PBEsol ΔSCF on r²SCAN+rVV10 geometries run on uncovered (111) face of iridium, surface Ir atom (bonded to 9 Ir, and to C of the adsorbate; 0.1 Å above the adsorbate-free surface's top heavy atom) beside reacted ZnMe2 (split into CH3Zn (on Ir) and CH3 (on Ir)), surface coverage 0.98 nm⁻² (remark: its lab check passed, but had no case like this; other products may be lower) finished: BE(Ir 4f7/2) relative to the Fermi edge with single-line experimental calibration = 60.48 eV, ΔBE(Ir 4f7/2) vs. the substrate peak = -0.32 eV